Computed values

| crystal | symmetry | case | theory | remark | result |
|---|---|---|---|---|---|
| intermetallic BaSr2Au6 | - | (10-10)-oriented slab, t_film ≈ 7 Å, surface ∥ parent {11-20}_hex, Cu replacing the outermost Au | PBEsol | - | electronic DOS in a window of about ±0.2 eV centered on the Fermi energy 0.384 states/eV per atom |
| TaW2 | I4/mmm | - | r2SCAN | - | electronic DOS in a window of about ±0.4 eV centered on the Fermi energy 0.428 states/eV per atom |
| Al2Cs2P2S (010) | #12 | thickness t = 5.9 Å | PBEsol | - | calculated bandgap energy 1.5 eV |
| intermetallic Ag3In | #59 | - | r²SCAN+rVV10 | doubtful: it includes the strain energy of another functional's geometry | enthalpy of formation -0.1 eV per atom |